Within PBEsol ΔSCF on r²SCAN geometries, the Ge-K pair (Ge<sub>Si</sub>–K<sub>i</sub>) in quartz (SiO<sub>2</sub>) (P3<sub>2</sub>21, No. 154) (charge +1, atom: K with 9 O at 2.42 to 3.22 Å, 3 Si at 2.92 to 3.08 Å and 1 Ge at 3.07 Å, part of the defect) (remark: such values missed their lab check, which had only other elements) is found to have a K 2p BE shift referenced to the K_i defect with charge +1 of -0.05 eV.